First-principles data

3C-silicon carbide (F-43m), Ni on the Si site, 3C polytype, charge -1, spin 3/2, about Td symmetry, nucleus: Si with 4 C at 1.85 to 1.90 Å, 3.07 Å from the atom with the most spin, mean of 12 alike; DD-PBE0 on HSE06 geometries (remark: the isotropic part lacks core polarization); isotropic HFCC of ²⁹Si -0.53 MHz; silicon-29 dipolar hyperfine coupling constant (A∥ − A_iso)/2 -0.41 MHz
product complex of the gas-phase abstraction Ni(tmeda)Cl2 + O → Ni(CH3N(CH3)CH2CHN(CH3)CH3)Cl2 + OH, triplet; tmeda: tetramethylethylenediamine; r²SCAN-D4//ωB97X-D3(BJ) (remark: not checked against measurements); enthalpy relative to the separated reactants at 298 K -301.3 kJ/mol
reaction cyclo[CCHCHCHCHCH]* → cyclo[CCCHCHCHCH]* + H* on Ru/Si-terminated CsCl-type RuSi(110) precovered with 12.3 Si per nm², periodic surface cell of 0.97 square nanometres; RPBE//rev-vdW-DF2 (remark: not checked against measurements; the surface itself rearranges); energy change of the surface reaction, each species adsorbed on its own -0.32 eV
Pt(CH3)2(CO)2 adsorbed on Si-terminated PtSi(011) (axes b < a < c) precovered with 15.8 Si per nm², 1.58 nm² cell; rev-vdW-DF2 (remark: the surface itself rearranges; the search may have missed a lower arrangement of the layer); q_Bader(ads) -0.25 e; work function change upon adsorption, ΔΦ -0.06 eV; highest unscaled harmonic adsorbate frequency ω_max 3035 cm^-1